Computed values

When HfZrMo4O16 [C2/m] is calculated with r2SCANh, the computed bandgap is 4.16 eV.

When Fe substituting for Pd (site 3 of 4) in HfPd9Zn2 [P4/mmm] (1 in 18) is calculated with GGA-PBEsol, the average DOS within approximately ±0.4 eV of the Fermi level is 0.697 states/eV per atom, the spin polarization near the Fermi level is -9.92 %, the total magnetic moment per cell is 4.614 Bohr magnetons and the largest atomic spin magnetic moment is 3.271 Bohr magnetons.

We ran vdW-DF2 on a Ga-for-Au substitution (next to 8 Au and 6 Mg) in monoclinic SnAu4Mg2 [C2/m, No. 12] (1 out of 24) and found that its average DOS within approximately ±0.4 eV of the Fermi level is 0.277 states/eV per atom.

When tetragonal VGeSb(100) surface [P4/nmm, No. 129] (5.4 Å thick layer) is calculated with HSE, the magnetic moment is 0.47 μ_B/atom.

When a neutral In-on-Sc antisite (8-fold site) in rhombohedral Ga2InRuSc4 [R-3m, No. 166] (supercell size: 32 atoms) is calculated with r²SCAN, the average DOS within approximately ±0.4 eV of the Fermi level is 0.446 states/eV per atom.

When a Li-for-Cu substitution (next to 4 Ag and 8 Al) in orthorhombic Al12Cu3Ag [Fmmm, No. 69] (1 out of 6) is calculated with r²SCAN, the substitution energy is -0.14 eV.

When an As-for-S substitution (site 2 of 3) in triclinic SnZnCu2S3Se [P1, No. 1] (1 out of 12) is calculated with GGA-PBEsol, the substitution energy is 1.36 eV.

When monoclinic ordered In0.2Ga0.8As0.2Sb0.8(010) surface [Cm, No. 8] (8.6 Å thick layer) is calculated with GGA-PBEsol, the EA is 3.96 eV.

We ran MACE-MPA-0 (machine-learned potential) on trigonal Sn2NiPd [P-3m1, No. 164] and found that its lowest optical-branch frequency at the BZ center (negative for an imaginary mode) is 119.3 cm^-1.

When orthorhombic SrO3(100) surface [Aea2, No. 41] (17.6 Å thick layer) is calculated with HSE12 (remark: doubtful: it includes the strain energy of another functional's geometry), the surface energy is 0.49 J m-2.

We ran HSE on the (11-20) surface of Sr3Bi2 [P-3m1] (14.1 Å film) and found that its computed bandgap is 0.51 eV.

When a sheet of Sr2SeBr2 [R-3m] (1 layer) is calculated with HSE06+D3, the EA is 2.91 eV.

We ran PBEsol+D3(BJ) on trigonal SrSbAsO6 [P312, No. 149] and found that its CBM effective mass is 0.41 mₑ.

When a Zr-for-Sc substitution in cubic ScN (1 out of 16) is calculated with GGA-PBEsol, the substitution energy is -0.43 eV.

When a neutral missing Mg atom (site 1 of 2) in monoclinic ZnCdMg4O6 [C2/m, No. 12] (supercell size: 24 atoms) is calculated with DFT-LDA, the total magnetic moment per cell is 1.997 Bohr magnetons and the largest atomic spin magnetic moment is 0.359 Bohr magnetons.

When Pt substituting for Ir in Ca2IrRh3 [R-3m] (1 in 4) is calculated with mBEEF, the average DOS within approximately ±0.4 eV of the Fermi level is 0.929 states/eV per atom.

We ran r²SCAN on a Cu-for-Zn substitution in tetragonal ordered Cd0.5Zn0.5O [I-42d, No. 122] (1 out of 8) (remark: doubtful: the run may have ended in a false, metastable or unconverged electronic or spin state) and found that its total magnetic moment per cell is 1.074 Bohr magnetons and its largest atomic spin magnetic moment is 0.659 Bohr magnetons.

When a neutral Se-on-S antisite (site 2 of 2) in monoclinic Mg3S2Se [Cc, No. 9] (72-atom supercell, referenced to the pure elements) is calculated with MACE-MPA-0 (machine-learned potential), the formation energy E_f is 0.35 eV.

When trigonal La2Sr(10-10) surface [P-3m1, No. 164] (13.1 Å thick layer) is calculated with r²SCAN, the computed bandgap is 0.00 eV.

We ran PET-OMat-S (machine-learned potential) on Au8Ag3 [C2/m] and found that its bulk modulus is 123 GPa.

We ran r²SCAN on a Ni-for-Si substitution in tetragonal CoRhSrSi2 [I-4m2, No. 119] (1 out of 10) and found that its substitution energy is 2.24 eV.

We ran r²SCAN on cubic Ga2La6NO [Fm-3m, No. 225] and found that its average DOS within approximately ±0.4 eV of the Fermi level is 0.535 states/eV per atom.

When monoclinic Zn2Ni7Ca3 [C2/m, No. 12] is calculated with optPBE-vdW, the average DOS within approximately ±0.4 eV of the Fermi level is 0.744 states/eV per atom.

We ran HSE on a neutral O interstitial defect in orthorhombic ordered Ga0.75Al0.25N [Fmm2, No. 42] (supercell size: 32 atoms) and found that its greatest distance moved by any host atom is 0.530 angstrom.